H interstitial in amorphous Ga-Sn-Zn-O (Ga:Sn:Zn = 1:2:4) by HISS (remark: a learned potential made the glass; leaves out levels buried in the valence band) -> standard deviation over sites of the filled Kohn-Sham level of H (charge -1) 0.38 eV